Simulation summary

HSE06 run on interstitial O near the interface of amorphous HfO2 on amorphous InGaZn4O7, 2.4 Å into the amorphous HfO2 from interface 1, bonded to 3 Hf + 1 O at charge +2, bonded to 4 Hf at charge -2 (remark: one site in one model; its depth differs with its charge) finished: total spin magnetic moment (q = +1) = 1 μ_B, minimum bond length at the O atom (O–O bond), charge state +1 = 1.302 Å, intrinsic atomic orbital (IAO) partial charge of O in charge state +1 = -0.23 e, max. Hirshfeld spin per atom (O, q = +1) = 0.54 μ_B
HSE06 run on P at the Si site with added H near the SiO₂/Si(001) interface, interface structure 3, depth in Si = 0.3 Å, relative to interface 1 (remark: one site in one model; the passivant doesn't stay bonded at the defect) finished: total spin magnetic moment (q = 0) = 0.00 μ_B
HSE06 run on a regular Si atom (as a self-trapping site) near the interface of HfO2/SiO2 on Si(001) (model 2), 1.9 Å into the amorphous SiO2 from interface 1, the upper (001) face of Si against SiO2, at a site bonded to 4 O (remark: one site in one model) finished: total spin magnetic moment (q = 0) = 0.00 μ_B
HSE06 run on C on O's site with added H near the interface of amorphous Al2O3 on amorphous InGa3Zn2O8, 1.8 Å into the amorphous InGa3Zn2O8 from interface 1 (remark: one site in one model; its depth differs with its charge) finished: total spin magnetic moment (q = +1) = 0.00 μ_B
HSE06 run on Ga_Al defect near the interface between amorphous Al₂O₃ and the amorphous InGaZn₄O₇ beneath it, d = 5.1 Å from interface 2 into a-Al₂O₃, local coordination 5 × O (remark: one site in one model) finished: total spin magnetic moment (q = 0) = 0.00 μ_B, shortest bond length of the Ga atom, to O, charge state 0 = 1.870 Å, intrinsic atomic orbital (IAO) partial charge of Ga in charge state 0 = 1.15 e
HSE06 run on O vacancy with added F near the interface of monoclinic HfO₂(001) on amorphous SiO₂, within non-crystalline SiO₂, 6.2 Å from interface no. 1 (remark: one site in one model) finished: total spin magnetic moment (q = 0) = 1 μ_B, shortest bond length of the F atom, to Si, charge state 0 = 1.576 Å, intrinsic atomic orbital (IAO) partial charge of F in charge state 0 = -0.54 e, max. Hirshfeld spin per atom (Si, q = 0) = 0.68 μ_B
HSE06 run on N dangling bond, backed by two Si, with its N atom replaced by S, near the Si(001)/Si₃N₄ interface, within non-crystalline Si₃N₄, 0.4 Å from interface no. 1 (remark: one site in one model; its depth differs with its charge) finished: total spin magnetic moment (q = 0) = 0.00 μ_B, shortest bond length of the S atom, to Si, charge state 0 = 2.028 Å, intrinsic atomic orbital (IAO) partial charge of S in charge state 0 = -0.41 e
HSE06 run on C_O + H near the interface of amorphous Al₂O₃ on amorphous InGaZnO₄, within non-crystalline InGaZnO₄, 0.1 Å from interface no. 2 (remark: one site in one model; the passivant doesn't stay bonded at the defect) finished: total spin magnetic moment (q = +5) = 0.00 μ_B
HSE06+D3(BJ) run on interstitial O near the interface of amorphous HfO2 on monolayer WSe2, 0.1 Å into the monolayer WSe2 from interface 1, bonded to 1 Hf + 1 Se at charge 0, bonded to 3 Hf at charge -2 (remark: one site in one model) finished: total spin magnetic moment (q = 0) = 0.00 μ_B, shortest bond length of the O atom, to Se, charge state 0 = 1.701 Å, intrinsic atomic orbital (IAO) partial charge of O in charge state 0 = -0.79 e
HSE06 run on near-interface O vacancy complexed with 2 H atoms at Al₂O₃/cation-terminated In₀.₅Ga₀.₅As(001), In₀.₅Ga₀.₅As side, 0.1 Å from interface 1, i.e. the upper (001) face of In₀.₅Ga₀.₅As with cation termination meeting Al₂O₃ (remark: one site in one model) finished: total spin magnetic moment (q = +2) = 0.00 μ_B
HSE06 run on Ga vacancy near the interface of SiO₂ on the polar faces of GaN, 1.2 Å deep in GaN from interface 2, the N-polar (000-1) face of GaN in contact with SiO₂, 4-fold N coordinated (remark: one site in one model) finished: total spin magnetic moment (q = +4) = 1 μ_B, shortest distance between N atoms on opposite sides of the vacancy, charge state +4 = 1.26 Å, max. Hirshfeld spin per atom (N, q = +4) = 0.78 μ_B
HSE06 run on an adatom of N on free-standing monolayer GaS (remark: the same atoms are lower as another defect; such sites, shapes and spins missed their lab check) finished: total magnetic moment (spin only) in charge state +1 = 2 μ_B, separation between the N atom and its closest neighbour, S, for q = +1 = 1.54 Å, height of the N atom above the outermost atomic plane (q = +1) = 0.12 Å, q_Bader(N), charge state +1 = -1.20 e, total magnetic moment (spin only) in charge state 0 = 1 μ_B, separation between the N atom and its closest neighbour, S, for q = 0 = 1.60 Å
r2SCAN run on single Y impurity atom in glassy SiOₓ with x = 1.5, q = +1, ensemble mean over amorphous models, lowest-energy site in each (remark: the glass is a bond-switching model) finished: M_tot = 0.0 μ_B
HSE06 run on Ga_As near the pseudomorphic In₀.₅Ga₀.₅As/InP(001) heterointerface, 3.8 Å from interface 1 on the In₀.₅Ga₀.₅As side, at a site with 2 Ga and 2 In nearest neighbours (remark: one site in one model) finished: total spin magnetic moment (q = +2) = 0.00 μ_B, minimum bond length at the Ga atom (Ga–Ga bond), charge state +2 = 2.442 Å, intrinsic atomic orbital (IAO) partial charge of Ga in charge state +2 = 0.05 e
HSE06 run on V_N with H added near the fully strained Al₀.₂₅Ga₀.₇₅N/GaN(0001) interface, 1.6 Å into the Al0.25Ga0.75N from interface 2, the N face, (000-1), of GaN against Al0.25Ga0.75N (remark: one site in one model) finished: total spin magnetic moment (q = 0) = 0.00 μ_B, shortest bond length of the H atom, to Ga, charge state 0 = 1.654 Å, intrinsic atomic orbital (IAO) partial charge of H in charge state 0 = -0.22 e
HSE06 run on Al on Si's site near the interface of SiO2 on the polar faces of Al0.25Ga0.75N, 3.7 Å into the amorphous SiO2 from interface 1, the metal face, (0001), of Al0.25Ga0.75N against SiO2, at a site bonded to 4 O (remark: one site in one model) finished: total spin magnetic moment (q = -1) = 0.00 μ_B, shortest bond length of the Al atom, to O, charge state -1 = 1.667 Å, intrinsic atomic orbital (IAO) partial charge of Al in charge state -1 = 1.49 e